Simulation summary

r2SCAN gives orthorhombic ScMnIr (No. 74) (remark: doubtful: it includes the strain energy of another functional's geometry) a ΔH<sub>f</sub> of -0.73 eV atom⁻¹.
WC gives BaK2O4Pt (I-4m2) ((001) in-plane biaxial strain of +2%) a density of states within about 0.2 eV of the Fermi energy of 1.366 states/eV per atom, an energy relative to the unstrained structure of 7.727 meV atom⁻¹ and an avg. in-plane stress (+ = tension) of 3.286 GPa.
PBEsol+DMFT predicts that rhombohedral ScPdCu<sub>3</sub>Ni (No. 160) has a calculated band gap E<sub>g</sub> of 0.00 eV.
r2SCAN+rVV10 gives tetragonal CuAlOSe (No. 129) (at 0.5 gigapascals) an a-axis length of 3.508 Å, a c-axis lattice parameter of 8.693 Å, a theoretical density of 5.759 g/cm3, an avg. NN distance r<sub>NN</sub> of 2.206 Å, a minimum first-shell coordination distance d<sub>min</sub> of Al of 1.928 Å and a maximum first-shell Al–neighbour separation r<sub>max</sub> of 1.928 Å.
MACE-MPA-0 (machine-learned potential) gives monoclinic CrMoN<sub>2</sub> (No. 8) an atomic volume of 9.4 Å3/atom.
HSE06 predicts that orthorhombic SrSn<sub>3</sub>Ti<sub>4</sub>O<sub>12</sub> (No. 38) has a calculated band gap E<sub>g</sub> of 2.37 eV.
WC predicts that trigonal In<sub>3</sub>AlN<sub>3</sub>Sb (No. 156) has a density of states within about 0.2 eV of the Fermi energy of 0.191 states/eV per atom.
SevenNet-l3i5 (machine-learned potential) predicts that tetragonal BaNiPb<sub>3</sub> (No. 107) has an atomic volume of 29.1 Å3/atom.